First-principles data

We ran PBEsol on NaYHf8C2N8 in P2/m, #10 and found that its net magnetic moment is 0.00 μB per atom.